Calculated properties

Formula	Space group	Case	Method	Remark	Result
Ca5Ge3	I4/mcm	electrons	r2SCAN+SOC	The undoped crystal's own electrons and holes change the coefficient by 10 μV/K or more up to 10²⁰ per cm³ at 300 K, up to 10²⁰ at 600 K and up to 10²⁰ at 900 K, and the second set's often at heavier doping and lower temperature too. Those values hang on the overlap, and on giving electrons and holes the same relaxation time. r2SCAN can close a real gap. HSE06 gives these bands no gap	maximum S²σ/τ at room temperature 2.6 ×10¹⁰ W/(m K² s); maximum S²σ/τ at 600 K 8.8 ×10¹⁰ W/(m K² s); maximum S²σ/τ at 900 K 15 ×10¹⁰ W/(m K² s)
Ta2SrO6	P4/mmm	mobile holes (h⁺)	r2SCAN+SOC	-	maximum S²σ/τ at room temperature 25 ×10¹⁰ W/(m K² s); maximum S²σ/τ at 600 K 50 ×10¹⁰ W/(m K² s); maximum S²σ/τ at 900 K 66 ×10¹⁰ W/(m K² s)
ZrAg2TeO6	R-3	conduction-band electrons	r2SCAN+SOC	-	maximum power factor divided by relaxation time at room temperature with a Seebeck coefficient magnitude of at least 100 μV/K 8.4 ×10¹⁰ W/(m K² s)
ZnGeN2	P2_1/c	conduction-band electrons	HSE06+SOC	-	maximum S²σ/τ at room temperature 1.9 ×10¹⁰ W/(m K² s); maximum S²σ/τ at 600 K 5.4 ×10¹⁰ W/(m K² s); maximum S²σ/τ at 900 K 9.6 ×10¹⁰ W/(m K² s)
InAgGeTe4	I-4	mobile holes (h⁺)	HSE06+SOC	-	maximum power factor divided by relaxation time at 600 K with a Seebeck coefficient magnitude of at least 100 μV/K 18 ×10¹⁰ W/(m K² s)
orthorhombic HfSrO3	Pnma	mobile holes (h⁺)	r2SCAN+SOC	-	maximum S²σ/τ at room temperature 28 ×10¹⁰ W/(m K² s); maximum S²σ/τ at 600 K 46 ×10¹⁰ W/(m K² s); maximum S²σ/τ at 900 K 52 ×10¹⁰ W/(m K² s)
Sr3SiO5	I4/mcm	mobile holes (h⁺)	r2SCAN+SOC	-	maximum S²σ/τ at room temperature 51 ×10¹⁰ W/(m K² s); maximum S²σ/τ at 600 K 72 ×10¹⁰ W/(m K² s); maximum S²σ/τ at 900 K 81 ×10¹⁰ W/(m K² s)
Sb2Te3	C2/m	mobile holes (h⁺)	HSE06+SOC	-	maximum S²σ/τ at room temperature 9.3 ×10¹⁰ W/(m K² s); maximum S²σ/τ at 600 K 24 ×10¹⁰ W/(m K² s); maximum S²σ/τ at 900 K 37 ×10¹⁰ W/(m K² s)
Sr2MgB2O6	C2/m	mobile holes (h⁺)	r2SCAN+SOC	-	maximum S²σ/τ at room temperature 14 ×10¹⁰ W/(m K² s); maximum S²σ/τ at 600 K 32 ×10¹⁰ W/(m K² s); maximum S²σ/τ at 900 K 43 ×10¹⁰ W/(m K² s)
AgYTe2	P-42_1m	conduction-band electrons	HSE06+SOC	-	maximum S²σ/τ at room temperature 12 ×10¹⁰ W/(m K² s); maximum S²σ/τ at 600 K 41 ×10¹⁰ W/(m K² s); maximum S²σ/τ at 900 K 73 ×10¹⁰ W/(m K² s)
BeMgTe2	I-42d	conduction-band electrons	r2SCAN+SOC	-	maximum power factor divided by relaxation time at room temperature with a Seebeck coefficient magnitude of at least 100 μV/K 2.6 ×10¹⁰ W/(m K² s); maximum power factor divided by relaxation time at 600 K with a Seebeck coefficient magnitude of at least 100 μV/K 14 ×10¹⁰ W/(m K² s)
delafossite GaCuO2	R-3m	conduction-band electrons	r2SCAN+SOC	-	maximum S²σ/τ at room temperature 3.0 ×10¹⁰ W/(m K² s); maximum S²σ/τ at 600 K 8.3 ×10¹⁰ W/(m K² s); maximum S²σ/τ at 900 K 15 ×10¹⁰ W/(m K² s)